First-principles data

Crystal, Case, Method, Remark, Zn 2p binding energy relative to the average for zinc in the defect-free film [eV]
amorphous InGaZnO4, "Zn atom (with a share of the trapped electrons; neighbours O at 2.00, 2.02 and 2.05 Å; nearest metal Zn at 2.51 Å; 1.75 Å from the defect) at an O vacancy (charge 0; the missing O was bonded to 1 Ga and 3 Zn; nearest metals Zn at 1.7 Å, Zn at 1.8 Å, Ga at 1.8 Å, Zn at 2.6 Å and In at 3.4 Å)", r2SCAN ΔSCF, not checked against measurements; a learned potential made the glass, 0.18